formula  space group  case  theory  remark  result
monoclinic ZrO2  P21/c  Nb on Zr's site next to Sr on Zr's site, charge -1  r2SCAN  -  Bader effective charge of an individual O atom at a distance of 0.7 Å from the defect center -1.17 e; Bader effective charge of an individual O atom at a distance of 2.4 Å from the defect center -1.32 e; Bader effective charge of an individual O atom at a distance of 2.5 Å from the defect center -1.28 e; Bader effective charge of an individual O atom at a distance of 2.6 Å from the defect center -1.29 e; Bader effective charge of an individual Zr atom at a distance of 2.8 Å from the defect center 2.65 e; Bader charge of one O atom 2.9 Å from the defect center (lower value of the 2 types at that distance) -1.34 e
hydroxylated monoclinic HfO2(-111) surface (2.3 terminal OH/nm², 2.3 bridging OH/nm²)  -  O atom (in C3NiO3; bonded to C; one of 3 alike) of the adsorbed product of the step Ni(CO)4 → Ni(CO)3* + CO, at a coverage of 0.76/nm²  r2SCAN on r2SCAN+rVV10 geometries  the product may have lower forms  ground-state q_Bader(O) -1.14 e; spread of the O 1s initial-state shifts across like atoms (highest minus lowest) 0.11 eV